DFT results

DFT-PBEsol predicts that CdHg4Se3S2 (space group P1) has an energy of mixing from CdHg4Se5 and CdHg4S5 in the I-4 structure of 4.707 meV/atom.